DFT results

TlIH6 (R-3m) by mBEEF => volume 13 Å³ per atom
LiAlO2 (P63/mmc) by DFT-HSE06 => lattice constant a 2.862 Å, lattice constant c 10.90 Å, density 2.831 g/cm³, mean distance to the nearest neighbour 1.791 Å, shortest distance from O to its first shell of neighbours 1.747 Å, longest distance from O to its first shell of neighbours 1.920 Å [measured: LiAlO2 (phase not stated): density 2.55 g/cm³]